Computed values

At the DFT (r2SCAN) level, polar orthorhombic (Pca21) HfO2 with Ce on 25% of the cation sites (stress-free, one quasi-random Hf24Ce8O64 cell) (remark: not checked against measurements) shows an average ion-clamped dielectric constant ε_∞ of 5.28. At the transition-state theory on r2SCAN-D4//PBE0-D3(BJ) level, the gas-phase reaction Co(acac)(CO)2 + H2 → CoH(CO)2 + Hacac (acac: acetylacetonato) (remark: not checked against measurements; the saddle lies below the separated products; a ground state's spin is unsure; oxidative addition wasn't searched) shows a log10(k_obs/s⁻¹) under pseudo-first-order conditions, 100 Pa co-reactant, 200 °C of -9.1, a log10(k_obs/s⁻¹) under pseudo-first-order conditions, 100 Pa co-reactant, 300 °C of -5.6 and a log10(k_obs/s⁻¹) under pseudo-first-order conditions, 100 Pa co-reactant, 400 °C of -3.2. At the DFT (r2SCAN) level, an In atom (neighbours O at 2.06, 2.09, 2.17, 2.19 and 2.24 Å; nearest metal Ga at 2.71 Å; 4.98 Å from the defect) at an O vacancy (charge +1; the missing O was bonded to 1 Ga and 3 Zn; nearest metals Zn at 1.8 Å, Zn at 1.8 Å, Zn at 2.1 Å, Ga at 2.7 Å and In at 3.5 Å) in amorphous 1:2:1 indium-gallium-zinc oxide (remark: a learned potential made the glass; it may ionize in a larger cell; this form is never the stable one in HSE06) shows a s contribution to the local spin moment in the PAW sphere of 0.005 electrons, a p component of the local spin magnetization in the PAW sphere of 0.001 electrons and a d-projected spin population within the atomic PAW sphere of 0.000 electrons. According to RPBE, Al at the Rh(111)/TiN(111) coincidence interface with N-terminated TiN (one solute atom per 1.00 nm², matched at 16:13 surface cells, rotated by 13.9°, TiN strained by -0.4% and -0.4%) (remark: the same calculation in r2SCAN missed its lab check; an idealized interface, with no sites tried inside the TiN) has a Rice-Wang ΔW_sep per solute, solute retained on the cleaved TiN surface (< 0 embrittling) of 0.49 eV. At the PBEsol on HSE06 geometries level, a Zr vacancy (V_{Zr}) in zircon-type ZrSiO4 (charge +1, spin 1/2, about C1 symmetry, nucleus: Si with 4 O at 1.62 to 1.63 Å, 3.47 Å from the atom with the most spin) (remark: the state is in doubt; the isotropic part lacks core polarization) shows an A_iso(²⁹Si) of 1.19 MHz and a ²⁹Si anisotropic hyperfine parameter b (with A∥ = a + 2b) of -0.26 MHz. At the r2SCAN+rVV10 level, rutile TiO2 with 1 Ti replaced by Sr and 2 interstitial hydrogen in a supercell of 16 formula units (lowest arrangement found, stress-free, space group P1, the ideal rutile cell's axes a ≤ b) (remark: this method missed its lab check; the rutile cell can't hold a distortion that may lower it; undoped rutile TiO2 comes out much too soft) shows a frequency of the a-polarised soft phonon of 73 1/cm, a frequency of the b-polarised soft phonon of 112 1/cm, a soft phonon frequency for polarization along c of 79 1/cm, a soft-mode dielectric strength normalised to the sum over all polar phonons (E ∥ a) of 0.16, a Δε_soft/ε_ion along b of 0.08 and a soft-mode share of the c-axis lattice permittivity of 0.18. According to rev-vdW-DF2, the dissociation of adsorbed RuO4 into adsorbed RuO3 and O on Ru(10-11) (remark: this method missed its lab check; it probably has a faster way to split) has a reaction barrier measured from the adsorbed reactant of 0.12 eV and a transition-state level on the energy profile, with the gas-phase reactant as zero of -6.08 eV. At the DFT (r2SCAN) level, an O atom (bonded to 3 In at 2.04 to 2.21 Å) in amorphous In2O3 (defect-free, quenched sample 4) (remark: such values missed their lab check; a learned potential made the glass) shows a ¹⁷O NMR quadrupolar coupling parameter C_Q of -4.31 MHz and a quadrupole asymmetry parameter η of 0.79. According to DFT (r2SCAN), the Ti-H pair (Ti on Mo's site and interstitial H) in Mo (Im-3m) (108-site supercell, 2.81 Å apart, sharing 2 host neighbours, H beside 4 Mo) has a minimum H-Mo distance of 1.82 Å. At the PBE0-D3(BJ)//ωB97X-D3(BJ) level, the gas-phase dissociative ionization e⁻ + SnCl2(NEt2) → SnCl2⁺ + NEt2 + 2 e⁻ (remark: not checked against measurements) shows a thermodynamic threshold energy at 0 K of 10.91 eV. According to ωB97M-V//ωB97X-D3(BJ), gaseous RhF2Cl (name: chlorodifluororhodium) (remark: the singlet is spin-contaminated, so the true gap is probably about twice this) has a singlet–triplet electronic energy gap (E_S − E_T) of 0.34 eV. At the r2SCAN ΔSCF on r2SCAN+rVV10 geometries level, a C atom (in a molecule with no bond to the surface; bonded to 3 H and C; 1.5 Å above the adsorbate-free surface's top heavy atom) of intact adsorbed (3-aminopropyl)triethoxysilane on amorphous SiO2 surface at a coverage of 4.1 Si-CH3 groups per nm² (coverage 0.69 per nm²) (remark: not checked against measurements; one small patch, and a learned potential made the glass) shows a core-level C 1s binding-energy shift (relative to C bonded to 3 H and C in gaseous APTES) of -0.88 eV, an initial-state part of the C 1s shift (relative to C bonded to 3 H and C in gaseous APTES) of -0.25 eV and a final-state (screening) part of the C 1s shift (relative to C bonded to 3 H and C in gaseous APTES) of -0.63 eV. According to HSE06 on r2SCAN geometries, an O atom (neighbours Ga at 2.04 Å (which has 5 O), In at 2.09 Å (5 O), In at 2.19 Å (6 O), In at 2.32 Å (4 O); 2.78 Å from the defect) at an O vacancy (charge +1; the missing O was bonded to 1 In, 1 Ga and 1 Zn; nearest metals In at 2.0 Å, Zn at 2.0 Å, Ga at 2.6 Å, Ga at 3.2 Å and In at 3.8 Å) in amorphous InGaZnO4 (cooled at 3 K/ps) (remark: not checked against measurements; a learned potential made the glass; it may ionize in a larger cell; this form is never the stable one in HSE06) has a ¹⁷O isotropic hfcc of -62.8 MHz, a principal ¹⁷O hyperfine coupling constant of smallest magnitude of -56.7 MHz, an intermediate-magnitude ¹⁷O A-tensor principal component of -56.7 MHz and an oxygen-17 principal hyperfine parameter A of largest magnitude of -75.0 MHz. According to DFT (PBEsol), the band of the Si-O stretch of O bonded to Al and Si (mixed with the Al-O stretch of O bonded to Al and Si; one mode per cell) at the reacting site after the step O-H* + SiMe3(NMe2) → O-SiMe3* + HNMe2 on amorphous Al2O3 with a surface OH density of 7.2 nm⁻² (1.1 nm² cell) (remark: not checked against measurements; one small patch, and a learned potential made the glass; the product may have lower forms; rough, from few k-points) has a total in-plane IR intensity per cell (both components added) of 330 km/mol. According to ωB97M-V//ωB97X-D3(BJ), the gas-phase dissociation BMe(AsH3)⁺ → B(AsH3)⁺ + CH3 (remark: not checked against measurements) has a dissociation energy at 0 K of 3.94 eV. According to r2SCAN+rVV10, a free-standing (100) slab of tetragonal (P42/nmc) HfO2 with 8 cation layers (indexed on a 3.6 × 3.6 × 5.2 Å cell, with 3 × (O added as a peroxide) on each face per 37 Å² cell) (remark: not checked against measurements; it may have no barrier to the lower form; only metastable; the k-mesh can miss a band edge) has an electron affinity χ referenced to the bulk CBM on the side with the higher vacuum level of 3.88 eV and an E_ea relative to the bulk conduction-band edge (face with the lower vacuum energy) of 3.48 eV. At the optB88-vdW//r2SCAN+rVV10 level, the reaction AlMe2(OiPr) → AlC4H10O* + CH3* (AlMe2(OiPr) = isopropoxodimethylaluminium) at a full inhibitor layer of acetylacetone (enol) (bound by Hacac → C5H7O2* + ½ H2; 2.7 per nm²), less one molecule per cell, on bare tungsten(110) (1.48 nm² cell) (remark: not checked against measurements; from a constrained structure, not a true saddle) shows a transition-state energy relative to the separated reactants of -2.20 eV and an increase in TS energy caused by the inhibitor, relative to the uninhibited surface, each at its best site of 0.34 eV. At the HSE06 on r2SCAN geometries level, an extra In atom in amorphous Si2N2O (Fermi level at mid-gap) (remark: not checked against measurements; a learned potential made the glass) shows an equilibrium charge state of 1 e. According to PBEsol (partly with r2SCAN force constants) + T-matrix and Boltzmann transport, Gd on Si's site in 4H-SiC (P63mc) (4H polytype, quasi-cubic (k) Si site, charge -1, no free-carrier scattering, 1e20 defects/cm³) (remark: the same calculation in r2SCAN missed its lab check on dopants that give free carriers; from a small supercell, whose images affect the defect strongly) has an average phonon-defect relaxation rate 1/τ at 2 THz, mass mismatch only of 2.6 ns⁻¹, an average phonon-defect relaxation rate 1/τ at 3 THz, mass mismatch only of 28 ns⁻¹, an average phonon-defect relaxation rate 1/τ at 4 THz, mass mismatch only of 370 ns⁻¹, an average phonon-defect relaxation rate 1/τ at 6 THz, mass mismatch only of 140 ns⁻¹, an average phonon-defect relaxation rate 1/τ at 8 THz, mass mismatch only of 61 ns⁻¹ and an average phonon-defect relaxation rate 1/τ at 12 THz, mass mismatch only of 67 ns⁻¹. According to a collision-limit estimate on ωB97M(2)//PBE0-D3(BJ), the gas-phase reaction AlMeCl2(OH2) → AlMeCl2 + H2O (remark: not checked against measurements) has a maximum possible log10 k∞ at 200 °C, k∞ in s⁻¹ of 6.5, a maximum possible log10 k∞ at 300 °C, k∞ in s⁻¹ of 8.3 and a maximum possible log10 k∞ at 400 °C, k∞ in s⁻¹ of 9.6. At the r2SCAN ΔSCF on r2SCAN+rVV10 geometries level, a Mo atom (in Cl2MoO; bonded to O and 2 Cl, and to 2 N of the surface) of reacted MoO2Cl2 (split into Cl2MoO (on N) and O (on Si)) on Si(100)-(2×1) with every dimer capped by one NH2 and one H, the NH2 groups aligned on one side of the row (coverage 0.85 per nm²) (remark: its lab check passed, but had no case like this; its calibration, in a metal, may not carry over; other products may be lower; less sure, as electrons probably drifted into a level that the hole pulls down; less sure for a transition metal in a compound) shows a Mo 3d5/2 core-level binding energy (CLBE, from the surface's pre-adsorption vacuum level, aligned to one measured peak) of 233.75 eV. According to DD-PBE0 on HSE06 geometries, a defect pair of an Al dopant on a Zr site and an O vacancy (Al_{Zr}–V_{O}) in ordered Hf0.5Zr0.5O2 (Pc, #7) (polar orthorhombic phase, Hf and Zr in alternate (001) planes, charge +2, spin 1/2, on the O site with 2 Hf and 2 Zr at a mean 2.19 Å, about C1 symmetry, nucleus: O with 1 Al at 1.98 Å, 1 Zr at 2.04 Å and 1 Hf at 2.14 Å, 2.41 Å from the atom with the most spin) has an isotropic ¹⁷O HFCC of -30.8 MHz, an electron–nuclear dipolar coupling constant T for ¹⁷O (A∥ = A_iso + 2T) of -26.3 MHz, a ¹⁷O C_Q of -1.90 MHz and a Voronoi atomic spin population ρ of 0.157 electrons. At the DFT (PBEsol) level, Mg-Mo co-doped wurtzite AlN with 6.25% Mg and 2.08% Mo on the cation sites (stress-free, one quasi-random Al44Mg3MoN48 cell, single domain) (remark: the same calculation in r2SCAN+rVV10 missed its lab check) shows a piezoelectric modulus d33 of 7.8 pm/V, a piezoelectric modulus d31 of -3.0 pm/V, a piezoelectric modulus d15 of -3.1 pm/V and a d33,f of a substrate-clamped film along the c axis of 5.68 pm/V. According to r2SCAN+rVV10, antipolar orthorhombic (Pbca) HfO2 with Ti on 6.25% of the cation sites (clamped to the polar phase's (001) plane at -3% biaxial strain, in its own lowest orientation, one quasi-random Hf30Ti2O64 cell) has an average effective coordination number of Ti of 6.4, a mean bond length around Ti of 2.038 Å, an average effective coordination number of Hf of 6.8, a mean bond length around Hf of 2.125 Å, an average effective coordination number of O of 3.4 and a mean bond length around O of 2.116 Å. At the DFT (PBEsol) level, AlNi (Pm-3m, #221) (in shear on (110) along [001], other stresses relaxed) (remark: past the first instability in r2SCAN) shows a true shear stress τ at γ = 21% of 16.8 GPa, a true shear stress τ at γ = 24.5% of 17.0 GPa, a true shear stress τ at γ = 28% of 16.7 GPa and a true shear stress τ at γ = 31.5% of 15.9 GPa. According to r2SCAN + T-matrix and Boltzmann transport, Ta on Ga's site in zinc-blende GaP (F-43m) (neutral, 2 unpaired electrons, 1e20 defects/cm³) (remark: this method missed its lab check; leaves out scattering by the defect's spin or reorientation) has an average inverse relaxation time for phonon-defect scattering at 0.5 THz of 0.032 ns⁻¹, an average inverse relaxation time for phonon-defect scattering at 1 THz of 0.64 ns⁻¹, an average inverse relaxation time for phonon-defect scattering at 1.5 THz of 5.3 ns⁻¹, an average inverse relaxation time for phonon-defect scattering at 2 THz of 53 ns⁻¹ and an average inverse relaxation time for phonon-defect scattering at 3 THz of 63 ns⁻¹. At the harmonic transition-state theory on rev-vdW-DF2 level, C2H6* → C2H5* + H* on the Si-terminated CoSi2(111) surface (remark: this method missed its lab check on barriers) shows a lg(k_fwd/s⁻¹) at 200 °C of -0.2, a lg(k_fwd/s⁻¹) at 300 °C of 1.8, a lg(k_fwd/s⁻¹) at 400 °C of 3.2, a log10 of the reverse rate constant in s⁻¹ at 300 °C, per site at unit coverages of 1.7 and a reactive sticking coefficient at 300 °C (log10) of -10.4. According to HSE06 on r2SCAN geometries, an O atom (bonded to 1 In, 1 Ga and 2 Zn; 2.82 Å from the defect) at an O vacancy holding two H (charge +2; as one H on metal and a hydroxyl; the missing O was bonded to 2 In and 2 Ga; nearest metals Ga at 1.8 Å, Ga at 2.2 Å, In at 2.4 Å, In at 2.5 Å and Zn at 3.5 Å) in amorphous 4:2:3 indium-gallium-zinc oxide (remark: such values missed their lab check; a learned potential made the glass) has a ¹⁷O NMR quadrupolar coupling parameter C_Q of -2.12 MHz. At the B2GP-PLYP-D3(BJ)//ωB97X-D3(BJ) level, the gas-phase DEA reaction MoO2S + e⁻ → MoOS + O⁻ (remark: not checked against measurements) shows a thermodynamic threshold energy at 0 K of 4.74 eV. According to a collision-limit estimate on r2SCAN-D4//PBE0-D3(BJ), the gas-phase reaction SiF3(NH2) → SiF3 + NH2 (remark: not checked against measurements) has a maximum possible log10 k∞ at 200 °C, k∞ in s⁻¹ of -33.8, a maximum possible log10 k∞ at 300 °C, k∞ in s⁻¹ of -24.8 and a maximum possible log10 k∞ at 400 °C, k∞ in s⁻¹ of -18.5. According to r2SCAN+rVV10, a free-standing (001) film of 6 cation layers cut from polar orthorhombic (Pca21) ZrO2 (polar axis c, with 3 H2O taken up on each face per 27 Å² cell, faces named by its polarization as cut) (remark: not checked against measurements; the film left that phase as it relaxed, and what it became depends on the search) has an eff. coordination no., cation layer 1 from the positive-polarization side of 6.7, an eff. coordination no., cation layer 2 from the positive-polarization side of 6.7, an eff. coordination no., cation layer 3 from the positive-polarization side of 6.7, an eff. coordination no., cation layer 4 from the positive-polarization side of 6.7, an eff. coordination no., cation layer 5 from the positive-polarization side of 6.7 and an eff. coordination no., cation layer 6 from the positive-polarization side of 6.7. At the a collision-limit estimate on ωB97M(2)//PBE0-D3(BJ) level, the gas-phase reaction GaBr3(PMe3) → GaBr3 + PMe3 (remark: not checked against measurements) shows a maximum possible log10 k∞ at 200 °C, k∞ in s⁻¹ of 2.4, a maximum possible log10 k∞ at 300 °C, k∞ in s⁻¹ of 5.2 and a maximum possible log10 k∞ at 400 °C, k∞ in s⁻¹ of 7.2.